Calculated properties

Within ωB97M-V//PBE0-D3(BJ), gaseous HfH2 (remark: spin-contaminated) is found to have a ΔEST (ET − ES) of 29.1 kJ/mol.
gaseous Rh(NH2NH)Cl2 was studied in r2SCAN-D4//ωB97X-D3(BJ), where its ΔEST (triplet minus singlet) equals 27.0 kJ/mol.
Within r2SCAN-D4//PBE0-D3(BJ), gaseous [W(NH2)5]2 (remark: a ground state's spin is unsure) is found to have a ΔEST (ET − ES) of -0.9 kJ/mol.
Within ωB97M-V//PBE0-D3(BJ), gaseous [WMe5]2 is found to have a ΔEST (ET − ES) of 23.0 kJ/mol.
gaseous Ni(dmap)2 (dmap: 1-dimethylamino-2-propoxide) was studied in ωB97M-V//ωB97X-D3(BJ), where its ΔEST (triplet minus singlet) equals 12.9 kJ/mol.
gaseous ScBr was studied in r2SCAN-D4//PBE0-D3(BJ) (remark: a ground state's spin is unsure), where its ΔEST (ET − ES) equals -8.8 kJ/mol.
gaseous [Mo(NH2)5]2 was studied in ωB97M-V//PBE0-D3(BJ) (remark: spin-contaminated; a ground state's spin is unsure), where its ΔEST (ET − ES) equals 0.0 kJ/mol.
gaseous CoCp(CO)(N2) was studied in ωB97M(2)//PBE0-D3(BJ) (remark: a ground state's spin is unsure), where its ΔEST (ET − ES) equals 172.0 kJ/mol.
Within PW6B95-D3(BJ)//ωB97X-D3(BJ), gaseous Rh(SiCl3)Cl2 (remark: a ground state's spin is unsure) is found to have a ΔEST (triplet minus singlet) of 2.9 kJ/mol.
Within r2SCAN-D4//PBE0-D3(BJ), gaseous RhHBr2 (remark: a ground state's spin is unsure) is found to have a ΔEST (ET − ES) of -19.8 kJ/mol.
Within r2SCAN-D4//ωB97X-D3(BJ), gaseous Ru(CH3O)Cl3 (remark: a ground state's spin is unsure) is found to have a ΔEST (triplet minus singlet) of 8.6 kJ/mol and an energy of the quintet relative to the singlet of -6.6 kJ/mol.
Within r2SCAN-D4//ωB97X-D3(BJ), gaseous PtO(CH3)2(cod) (cod: 1,5-cyclooctadiene) (remark: a species has a lower, rearranged form) is found to have a ΔEST (triplet minus singlet) of 38.7 kJ/mol.
gaseous IrH(NH2)Cl3 was studied in r2SCAN-D4//ωB97X-D3(BJ) (remark: a ground state's spin is unsure; strong spin-orbit coupling is left out), where its ΔEST (triplet minus singlet) equals -22.6 kJ/mol.
gaseous P(NMe2) was studied in ωB97M-V//PBE0-D3(BJ), where its ΔEST (ET − ES) equals 20.8 kJ/mol.
gaseous RhI3 was studied in r2SCAN-D4//PBE0-D3(BJ), where its ΔEST (ET − ES) equals 0.3 kJ/mol and its energy of the quintet relative to the singlet equals 8.3 kJ/mol.
Within r2SCAN-D4//ωB97X-D3(BJ), gaseous Ru(CO)3 is found to have a ΔEST (triplet minus singlet) of 33.9 kJ/mol.
Within ωB97M-V//ωB97X-D3(BJ), gaseous IrH(acac)(OH) (acac: acetylacetonate) is found to have a ΔEST (triplet minus singlet) of 24.5 kJ/mol.
Within PBE0-D3(BJ)//ωB97X-D3(BJ), gaseous IrH2Cl3 (remark: a species has a lower, rearranged form; strong spin-orbit coupling is left out) is found to have a ΔEST (triplet minus singlet) of 16.3 kJ/mol.
gaseous Mo(OSiH2OSiH2OH)(N(CH3)2)3 was studied in ωB97M-V//ωB97X-D3(BJ), where its ΔEST (triplet minus singlet) equals 21.9 kJ/mol.
gaseous Ru(PF3)3 was studied in PBE0-D3(BJ) (remark: a ground state's spin is unsure), where its ΔEST (ET − ES) equals 3.0 kJ/mol.
gaseous Zr(OH)2 was studied in ωB97M-V//PBE0-D3(BJ) (remark: spin-contaminated; a ground state's spin is unsure), where its ΔEST (ET − ES) equals 5.2 kJ/mol.
gaseous NbCp(CO)3 was studied in PBE0-D3(BJ)//ωB97X-D3(BJ), where its ΔEST (triplet minus singlet) equals 12.1 kJ/mol.